A (11-20) slab of Ba1 Cu2 Si2 Sr1 in P-3m1, trigonal (6.1 Å thin film) was studied in DFT-LDA, where its WF equals 2.6 eV.
Within DFT (PBEsol), Mo1 Ru1 in C2, monoclinic is found to have a ΔEf of 0.1 eV/atom.
Within r2SCAN meta-GGA, In4AlP2Sb3 in Cm (remark: doubtful: the gap is so narrow that the bands may be inverted) is found to have a CBM effective mass of 0.05 m0.
Within r2SCAN-L, neutral interstitial H in Ir2 La2 Ni1 in C2/m, monoclinic (supercell of 30 atoms) is found to have a density of states within about 0.4 eV of the Fermi energy of 0.625 states/eV per atom.
A thin (101)-oriented layer of Bi2 Si1 Ti4 (thickness ≈ 9 Å, indices referred to the ordered cell, Sc substituted for the outermost Ti) was studied in DFT (PBEsol), where its ⟨dNN⟩ equals 2.617 Å, its geometric thickness (center to center of the outermost atoms) equals 8.088 Å and its dNN between a substituted site and the rest of the film equals 2.599 Å.
Cd1 Pb1 Se4 Sn2 in C2/m, monoclinic was studied in MS-PBEl, where its directional harmonic mean hole mass ⟨1/mh*⟩⁻¹ equals 0.189 m0.
Within r2SCAN meta-GGA, Fe2 Ga1 Zn1 in P4/mmm, tetragonal is found to have an a-axis lattice constant of 3.648 Å and a unit cell dimension c of 3.845 Å.
A (110) film of CdSnSb2 (about 14 Å thick) was studied in HSE06 hybrid DFT, where its theoretical VBM–CBM gap equals 0.6 eV.
Within HSEsol, Au8 Ta1 Zr1 in Cmmm, orthorhombic is found to have an average volume per atom of 17 A^3/atom.
Mn3 Pd12 Sb1 in P4/mmm, tetragonal was studied in r2SCAN meta-GGA, where its a-axis lattice constant equals 3.947 Å and its unit cell dimension c equals 15.61 Å.
Within r2SCAN meta-GGA, Al substituting for Si (site 10 of 10) in SnSi10C in Pm (1 in 40) is found to have an energy of substitution of 0.8 eV.
A thin (100)-oriented layer of Co3 Ni2 Pt1 (thickness ≈ 11 Å, indices referred to the ordered cell, Fe substituted for the outermost Ni) was studied in BEEF-vdW, where its net spin moment equals 1.4 μ_B/atom.
Within DFT-LDA, Pb1 Sn5 Te6 in C2/m, monoclinic (remark: doubtful: the gap is so narrow that the bands may be crossed or inverted) is found to have a theoretical direct gap Eg,dir of 0.053 eV.
A (100) slab of Mo1 Ni1 P2 Sr1 in I-4m2, tetragonal (3.9 Å thin film) was studied in DFT (PBEsol), where its net spin moment equals 0.4 μ_B/atom.
Within r2SCAN+SOC, substitutional Hg on the Zn site (14-fold site) in Cu4 Sn1 Zn8 in C2/m, monoclinic (1-in-16 replacement) is found to have an energy of substitution of 0.3 eV.
Substitutional As on the O site (site 2 of 2) in jimboite (Mn₃B₂O₆) (1-in-24 replacement) was studied in DD-r2SCANH (remark: not the ground state; doubtful), where its theoretical width of the largest electronic gap close to EF equals 2.144 eV.
Hf1 Mo1 O6 Zr1 in Cm, monoclinic was studied in r2SCAN+rVV10, where its net spin moment equals 0.2 μ_B/atom.
Within r2SCAN meta-GGA, a (11-20) slab of Mg1 Pb3 S2 Se2 in R3m, rhombohedral (10.3 Å thin film) is found to have a theoretical VBM–CBM gap of 1.0 eV.
Substitutional Te on the Ga site in β-GaN (1-in-16 replacement) was studied in DFT (PBEsol) (remark: doubtful: the moment doesn't fit the electron count, so bands are partly filled on this k-mesh), where its total magnetic moment per cell equals 0.703 μ_B and its largest local magnetic moment (spin contribution) equals 0.133 μ_B.
Fe2 Pd1 Rh1 in P4/mmm, tetragonal was studied in r2SCAN meta-GGA, where its density of states within about 0.4 eV of the Fermi energy equals 0.554 states/eV per atom and its largest local magnetic moment (spin contribution) equals 3.177 μ_B.
Within r2SCAN meta-GGA, As3 Ca2 Mg5 N2 in I4/mmm, tetragonal is found to have a density of states within about 0.4 eV of the Fermi energy of 0.464 states/eV per atom.
Au3Ag12In in P4/mmm was studied in WC, where its density of states within about 0.4 eV of the Fermi energy equals 0.280 states/eV per atom.
Within r2SCAN+D3(BJ)-ATM, a (110) slab of O4 Sn1 V1 in I4₁md, tetragonal (13.9 Å thin film) is found to have a WF of 5.6 eV.
Within rev-vdW-DF2, substitutional As on the Te site (site 2 of 2) in Pt3 Se4 Te2 in R3, rhombohedral (1-in-8 replacement) is found to have a density of states within about 0.4 eV of the Fermi energy of 0.339 states/eV per atom.
Ir1 Mo1 Re2 Ta4 in Pmmm, orthorhombic was studied in DFT-LDA, where its average volume per atom equals 16 A^3/atom.
Within DFT (PBEsol), Ir1 Ni1 Sc1 Ti1 in F-43m, cubic is found to have a lowest zone-centre optic mode frequency (negative when imaginary) of 108.7 1/cm.
Within HSE06 hybrid DFT, a (100) slab of Nb2 Se1 in C2/m, monoclinic (13.9 Å thin film) (remark: doubtful: it includes the strain energy of another functional's geometry) is found to have a specific surface energy of 1.0 J/m2.
La1 Pd1 Si1 in P6₃/mmc, hexagonal was studied in r2SCAN meta-GGA, where its average volume per atom equals 23 A^3/atom.
Within r2SCAN+rVV10, a sheet of LaBrI2 is found to have an E_vac − E_VBM of 6.6 eV.
Within HSE06 hybrid DFT, a thin (010)-oriented layer of Hf1 In2 (~14 Å thick) is found to have a WF of 3.9 eV.
A neutral vanadium vacancy (site 1 of 2) in S7 Se1 V2 W2 in Cm, monoclinic (supercell of 24 atoms) was studied in HSE06+D3(BJ) (remark: doubtful: the cell, or its vacuum, may be too small for this result), where its density of states within about 0.4 eV of the Fermi energy equals 0.068 states/eV per atom, its spin polarization P close to the Fermi level equals 64.38 %, its total magnetic moment per cell equals 1.008 μ_B and its largest local magnetic moment (spin contribution) equals 0.994 μ_B.
A (101) slab of Ga4 Sc1 Ti2 in I4/mmm, tetragonal (12.5 Å thin film) was studied in BEEF-vdW (remark: doubtful: it includes the strain energy of another functional's geometry), where its specific surface energy equals 1.4 J/m2.